Within LDA, a two-dimensional crystal of germanium selenide (-2% in-plane biaxial strain) (remark: without LO-TO splitting) is found to have a highest zone-center phonon of 230 cm-1. Nb2TaC3 [Immm] was studied in PBE, where its volume equals 11.2 Å³/atom. V2YCsO6 [P4/mmm] was studied in PET-OMat-S (machine-learned potential), where its shear modulus (Hill average) equals 78.75 GPa, its Young's modulus (Hill average) equals 203.2 GPa, its elastic constant C11 equals 231.9 GPa, its elastic constant C12 equals 128.8 GPa, its elastic constant C13 equals 94.26 GPa and its elastic constant C33 equals 367.3 GPa. Within r2SCAN+SOC, Sc3B5N8 [P3m1] is found to have a calculated band gap of 0.00 eV. Within GFN1-xTB (tight binding), MoNbS3Se [P3m1] (+0.5% axial strain in the [1-100] direction) is found to have a calculated band gap of 0.00 eV. Li5In3O4 [C2/m] was studied in PBE, where its lattice constant a equals 8.452 Å, its lattice constant b equals 6.665 Å, its lattice constant c equals 6.109 Å, its density equals 4.388 g/cm³, its mean distance to the nearest neighbour equals 2.012 Å and its β of the conventional cell equals 103.0 °. GeSi3O8 [C2] was studied in PBE, where its calculated band gap equals 4.85 eV. MoW2S9 [Cmmm] was studied in PBEsol, where its density of states within about 0.4 eV of the Fermi level equals 0.582 states/eV per atom. Within PBE, Co7Sm3C2 [P6_3/mmc] is found to have a volume of 13.2 Å³/atom. Zn3Cd2Mg3S8 [Cmm2] was studied in PET-OMat-S (machine-learned potential) (remark: without LO-TO splitting), where its highest zone-center phonon equals 370 cm-1. Within PBE, ZnNaCO3F [P-6m2] (P = 4 GPa) is found to have a volume of 11.2 Å³/atom. HfZrTi2N4 [Pmmm] (+0.8% biaxial strain in the (010) plane) was studied in PBE, where its lattice constant a equals 3.161 Å, its lattice constant b equals 4.415 Å, its lattice constant c equals 6.328 Å, its density equals 7.926 g/cm³, its mean distance to the nearest neighbour equals 2.208 Å and its shortest distance from N to its first shell of neighbours equals 2.207 Å.